DFT results

[DFT-r2SCAN] monoclinic Rb2SrCu3F12 [C2/m]: strontium 4d density of states at the Fermi energy per eV per strontium atom = 0.001, copper 3d density of states at the Fermi energy per eV per copper atom = 0.80, fluorine 2p density of states at the Fermi energy per eV per fluorine atom = 0.11